* TS2 for Si–O bond cleavage in Si(OH)₂F-OSi(OH)₃ (SiO₂ cluster model) by aqueous HF₂⁻, 1 further explicit water, etchant at 1 mol/L, associative path; at this point: Si-O breaks and H transfer: B3LYP-D4/C-PCM Si-O bond distance (bond to the leaving group) 1.987 Å, magnitude of the imaginary vibrational frequency 139 1/cm
* trigonal Ni₂Al₃ [P3̄m1, No. 164], F trapped at a vacancy of Al, vacancy-trapped F, energetically preferred among inequivalent Al sites, 2 Al nearest neighbours, plus one Ni atom transferred from its own site to an Al site, vacancy creation counted, F from F₂ gas, extracted Al to the pure element: r²SCAN+rVV10 on rescaled r²SCAN geometries (remark: not checked against measurements) E_sol (no ZPE) -0.17 eV, ΔE_sol (with r2SCAN ZPE correction) -0.15 eV
* the reaction RuHCl(CO)3* → RuCl(CO)3* + H* on Al/Ru-terminated RuAl(110): optB88-vdW//rev-vdW-DF2 (remark: this method puts whole depositions too far uphill) reaction energy E_rxn, non-interacting separate adsorbates -0.53 eV
* bare, unpassivated NiSi(010) (space group No. 62, Pnma setting, b shortest), Br atom (in Br3Ti; bonded to Ti, and to Si of the surface) of reacted TiBr4 (split into Br3Ti (on Ni and Si) and Br (on Si)), θ = 0.89 nm⁻²: RPBE ΔSCF on r²SCAN+rVV10 geometries (remark: not checked against measurements; the thin slab distorts; the surface is metastable, as it has a lower form; other products may be lower) ΔBE(Br 3d5/2) vs. Br bonded to Ti in TiBr₄(g) (adsorbate-free surface work function Φ added) -2.20 eV
* O interstitial near the amorphous HfO₂/amorphous InGaZn₄O₇ interface, 0.3 Å into the amorphous HfO2 from interface 2, bonded to 1 O at charge +2, bonded to 1 Hf + 1 In + 1 Zn at charge -2, Fermi level at the VBM of amorphous InGaZn4O7, against O2 molecules: HSE06 hybrid DFT (remark: one site in one model; the defect moves or rebonds away from this site; not converged with the cell's size; not checked against measurements) E_form(q = 0) 0.85 eV
* clean C54-TiSi₂(001) slab, C atom (in C6MoO5; bonded to Mo, and to 2 Si and 2 Ti of the surface) of reacted Mo(CO)6 (split into C6MoO5 (on Si and Ti) and O (on Si and Ti)), θ = 0.64 nm⁻²: RPBE ΔSCF on r²SCAN+rVV10 geometries (remark: not checked against measurements; the thin slab distorts; the surface is metastable, as it has a lower form; other products may be lower) C 1s core-level shift (work function of the adsorbate-free surface added) with respect to C bound to O and Mo in gaseous molybdenum hexacarbonyl -6.51 eV
* Ti2AlN [P63/mmc], B trapped at a vacancy of Ti, B next to 4 Al and 5 Ti, one Al atom moved from its own site to a site of Ti: r2SCAN meta-GGA B Bader charge -1.77 e, QTAIM atomic basin volume of B 20.1 Å³
* first transition state in the aqueous cleavage of the Si-O bond of Si(CH2CH2CF3)(OH)2-OSiH3 (a cluster model of a low-k film or a silane's monolayer) by HF, 3 further explicit waters, etchant at 1 mol/L, associative path; at this point: Si-F forms and H transfer: ωB97M-V/SMD//B3LYP-D4 Si(central)–O(leaving) Wiberg index 0.63, charge of the central Si in Knizia's intrinsic atomic orbital scheme 1.82 e, intrinsic atomic orbital (IAO) charge of the departing oxygen -1.03 e, Wiberg index of the developing Si···F bond 0.22
* reaction Ru(CH3)Cp(CO)2* → RuCp(CO)2* + CH3* on Ru(0001) precovered with 1.9 (Cp) per nm², 1.59 nm² surface supercell: rev-vdW-DF2 (remark: this method missed its lab check on clean surfaces' barriers) intrinsic activation energy of the surface step, from the adsorbed reactant 0.63 eV, E_TS − E(gas-phase reactant) -2.23 eV
* amorphous In-Zn oxide (In:Zn = 1:5), Zn atom (neighbours O at 1.86, 1.94 and 1.98 Å; nearest metal Zn at 2.62 Å; 2.21 Å from the defect) at an O vacancy with one H 2.7 Å away (charge 0; as H on metal; the missing O was bonded to 1 In and 2 Zn; the metals nearest to the vacant site are In at 1.7 Å, Zn at 2.2 Å, Zn at 2.5 Å, Zn at 2.6 Å and Zn at 3.1 Å): r2SCAN meta-GGA (remark: not checked against measurements; a learned potential made the glass; the isotropic part lacks core polarization; this form is never the stable one in HSE06) isotropic part of the ⁶⁷Zn hyperfine interaction 5.7 MHz, principal value of A(⁶⁷Zn) with the smallest magnitude -1.5 MHz, principal ⁶⁷Zn hyperfine coupling constant of intermediate magnitude 1.8 MHz, ⁶⁷Zn hyperfine principal value (largest in magnitude) 17.0 MHz
* the reaction Mo(CH2CHCH2)4* → Mo(CH2CHCH2)3(CH2CHCH)* + H* on Mo(110) precovered with 11.4 H per nm², 1.75 nm² cell: r²SCAN+rVV10//rev-vdW-DF2 (remark: the same calculation in rev-vdW-DF2 missed its lab check on clean surfaces' barriers; it binds differently on the clean surface) coverage-induced shift of the transition-state energy from its clean-surface value, both relative to the gas phase 0.62 eV
* As₂Se₃ in non-crystalline form, reaction As-Se + H2 → As-H + H-Se of one molecule with one As-Se bond, one representative site, d(As–Se) = 2.42 Å, ∠As–Se–As = 91°, attacked As bound to 3 Se, leaving Se to 2 As: transition-state theory on r²SCAN+rVV10 (remark: not checked against measurements; a learned potential made the glass; may be several orders of magnitude too high; the attacked bond doesn't fully break; no tunnelling or back reaction) log10 of the rate constant in s⁻¹ from the pre-reaction complex at 25 °C -15.3, log10 of the rate in s⁻¹, normalized per bond, at the equilibrium gas loading for 1 bar and 25 °C -22.0
* CuAu-I ordered InGaAs2 [P-4m2], Sb on Ga's site, net spin 0 μB at charge +2 and 1 μB at charge +1: HSE06 hybrid DFT total mass-weighted distortion ΔQ (+2/+1) 2.51 amu^½ Å, largest atom displacement on changing charge state, +2/+1 0.13 Å
* HfZrO₄ [Pc, No. 7], complex formed by a substitutional F impurity at the O site and a substitutional Al impurity at the Zr site, polar orthorhombic phase, Hf and Zr in alternate (001) planes, charge +1, spin 1/2, on the O site with 2 Hf and 1 Zr at a mean 2.11 Å, about C1 symmetry, nucleus: F with 2 Hf at 2.11 to 2.26 Å and 1 Al at 2.29 Å, part of the defect, 2.92 Å from the atom with the most spin: HSE06 hybrid DFT (remark: a lower, rearranged state exists; in a test radical the isotropic part was over 25% off the all-electron value) isotropic ¹⁹F hyperfine coupling constant -8.48 MHz, ¹⁹F dipolar hyperfine coupling T (A∥ = A_iso + 2T) 1.85 MHz
* an antiparallel bilayer of GaSe-type GaTe midway between AbbA BaaB and AbbA CbbC stacking, sites lettered from the bottom, anions in capitals: HSE06-D3(BJ) on r²SCAN+rVV10 geometries (remark: not checked against measurements; sensitive to the layer spacing, which this method didn't relax) stacking energy relative to AbbA BaaB 27.80 meV per unit cell
* wurtzite ZnO [P6₃mc, No. 186], substitutional N impurity at the O site, charge state +1, 2 unpaired electrons, free-carrier scattering neglected, defect concentration 1 × 10²⁰ cm⁻³, T = 300 K, RTA: r²SCAN + T-matrix and Boltzmann transport (remark: this method missed its lab check on dopants that give free carriers; the defect's scattering is probably a little low; leaves out scattering by the defect's spin or reorientation; sensitive to a small gap between the defect's levels) 50% accumulation frequency of the lattice thermal conductivity 2.3 THz, phonon mean free path (MFP) at which cumulative κ reaches 50% of the total 68 nm